Calculated properties

Compound	Space group	Theory	Volume [Å³ per atom]
Al2As2K2O7	No. 44	r2SCAN+rVV10	16.9
AtBa2Bi	No. 227	r2SCAN+rVV10	47.5